DFT results

[rev-vdW-DF2] ordered Hf0.5Zr1.5SnS2Se4 in Cm: E_form = -1.10 eV atom⁻¹
[HSE06 hybrid DFT] Cs2CdAsH in P21/m: E_form = -0.35 eV atom⁻¹
[DFT (PBEsol)] MgCu2SnSe4 in Pmn21: E_form = -0.48 eV atom⁻¹
[BEEF-vdW] dihafnium nitride in Pnnm (remark: doubtful: it includes the strain energy of another functional's geometry): E_form = -1.19 eV atom⁻¹